compound  space group  theory  mean distance from C to its 6 nearest neighbours [Å]
W2Ta2CN3  #42  DFT (PBE)  2.217
NbTi2Hf2C2N3  #44  r2SCAN meta-GGA  2.211